{"compound": "hexagonal diamond Si", "system": "(10-10)-plane biaxial strain: +0.5%", "method": "SCC-DFTB (tight binding)", "electron effective mass m* [m0]": 0.10, "experiment": "unstrained Si (phase not stated): electron mass = 0.19 m_e (smallest effective mass)"}
{"compound": "AlSc4BN6", "space_group": "No. 156", "system": "using the Ga4AlBN6 cell parameters", "method": "PBEsol", "remark": "doubtful", "electron effective mass m* [m0]": 1.09}
{"compound": "ilmenite TiCdO3", "method": "PBEsol+U", "electron effective mass m* [m0]": 1.02}
{"compound": "CaSnHf2O6 (calcium tin hafnium oxide)", "space_group": "No. 123", "method": "PBEsol", "remark": "doubtful", "electron effective mass m* [m0]": 0.71}